| crystal | system | method | remark | result |
|---|---|---|---|---|
| InGaZnO4 quenched into the amorphous state at 270 K ps⁻¹ | Zn atom (bonded to 4 O at 1.89 to 2.14 Å), sample 2, generated by quenching, no defect introduced | r²SCAN with semicore states | such values missed their lab check; a learned potential made the glass | quadrupole coupling C_Q of ⁶⁷Zn 26.1 MHz |
| amorphous Ga-Zn oxide (Ga:Zn = 1:2) | Zn atom (bonded to 4 O; 2.48 Å from the defect) at an O vacancy holding two H (charge +2; as one H on metal and a hydroxyl; the missing O was bonded to 2 Ga and 1 Zn; nearest metals Ga at 1.8 Å, Ga at 1.9 Å, Zn at 2.3 Å, Zn at 2.7 Å and Zn at 3.6 Å) | HSE06 on r²SCAN geometries | such values missed their lab check; a learned potential made the glass; the sign means little, as η is near 1 | quadrupole coupling C_Q of ⁶⁷Zn -20.2 MHz |
| amorphous In-Ga-Zn-O (In:Ga:Zn = 1:1:2) | Zn atom (bonded to 5 O; 2.00 Å from the defect) at an O vacancy holding one H (charge -1; as H on metal; the missing O was bonded to 2 In and 2 Zn; nearest metals In at 1.7 Å, Zn at 1.9 Å, Zn at 2.0 Å, Zn at 2.6 Å and Zn at 3.3 Å) | HSE06 on r²SCAN geometries | such values missed their lab check; a learned potential made the glass; it may ionize in a larger cell; metals trap two of the electrons, and in HSE06 such forms are almost never as stable as charge +1; includes a lasting rearrangement of the glass | quadrupole coupling C_Q of ⁶⁷Zn -15.2 MHz |
| amorphous In-Ga-Zn oxide (In:Ga:Zn = 5:1:3) | Zn atom (bonded to 4 O; 3.39 Å from the defect) at an O vacancy (charge 0; the missing O was bonded to 1 Ga and 2 Zn; nearest metals Ga at 1.6 Å, Zn at 1.7 Å, Zn at 1.7 Å, Zn at 3.0 Å and Zn at 3.2 Å) | HSE06 on r²SCAN geometries | such values missed their lab check; a learned potential made the glass | quadrupole coupling C_Q of ⁶⁷Zn 13.8 MHz |
| amorphous In-Ga-Zn-O (In:Ga:Zn = 5:1:6) | Zn atom (neighbours O at 1.98, 2.07, 2.08 and 2.15 Å; H at 1.75 Å; nearest metal In at 2.97 Å; 1.75 Å from the defect) at an O vacancy holding two H (charge 0; as two H on metals; the missing O was bonded to 2 In and 1 Ga; nearest metals Ga at 1.8 Å, In at 2.1 Å, Zn at 3.0 Å, In at 3.2 Å and Zn at 3.4 Å) | HSE06 on r²SCAN geometries | such values missed their lab check; a learned potential made the glass; includes a lasting rearrangement of the glass | quadrupole coupling C_Q of ⁶⁷Zn -5.6 MHz; field-gradient asymmetry η 0.72 |
| amorphous In-Ga-Zn-O (In:Ga:Zn = 1:3:2) | Zn atom (bonded to 5 O; to 4 O without the defect; 2.70 Å from the defect) at interstitial H (charge +1; as a hydroxyl; nearest metals Ga at 2.3 Å, Zn at 2.4 Å, Zn at 2.7 Å, Zn at 2.7 Å and Ga at 3.2 Å) | LAK on r²SCAN geometries | such values missed their lab check; a learned potential made the glass | quadrupole coupling C_Q of ⁶⁷Zn 14.8 MHz |
| amorphous In-Ga-Zn-O (In:Ga:Zn = 4:2:3) | Zn atom (bonded to 3 O; to 4 O without the defect; 2.62 Å from the defect) at an O vacancy holding one H (charge +1; as H on metal; the missing O was bonded to 2 In and 2 Zn; nearest metals In at 2.0 Å, Zn at 2.2 Å, In at 2.3 Å, Zn at 2.6 Å and In at 3.4 Å) | HSE06 on r²SCAN geometries | such values missed their lab check; a learned potential made the glass | quadrupole coupling C_Q of ⁶⁷Zn 55.1 MHz |
| amorphous In-Zn oxide (In:Zn = 1:5) | Zn atom (bonded to 4 O; 3.79 Å from the defect) at an O vacancy holding one H (charge +1; as H on metal; the missing O was bonded to 1 In and 4 Zn; nearest metals Zn at 1.8 Å, Zn at 2.2 Å, In at 2.2 Å, Zn at 2.6 Å and Zn at 2.7 Å) | HSE06 on r²SCAN geometries | such values missed their lab check; a learned potential made the glass; the sign means little, as η is near 1 | quadrupole coupling C_Q of ⁶⁷Zn -19.1 MHz |
| amorphous In-Zn oxide (In:Zn = 1:1) | Zn atom (bonded to 4 O; 3.40 Å from the defect) at an O vacancy holding two H (charge +2; as one H on metal and a hydroxyl; the missing O was bonded to 4 In; nearest metals In at 1.9 Å, In at 2.2 Å, In at 2.3 Å, In at 2.3 Å and Zn at 3.5 Å) | HSE06 on r²SCAN geometries | such values missed their lab check; a learned potential made the glass | quadrupole coupling C_Q of ⁶⁷Zn 22.6 MHz |
| amorphous In-Ga-Zn oxide (In:Ga:Zn = 1:1:4) | Zn atom (bonded to 5 O; to 4 O without the defect; 3.85 Å from the defect) at an O vacancy holding two H (charge +2; as one H on metal and a hydroxyl; the missing O was bonded to 2 Ga and 1 Zn; nearest metals Ga at 1.8 Å, Zn at 1.9 Å, Ga at 2.0 Å, Ga at 3.2 Å and Ga at 3.4 Å) | LAK on r²SCAN geometries | such values missed their lab check; a learned potential made the glass | quadrupole coupling C_Q of ⁶⁷Zn -18.8 MHz |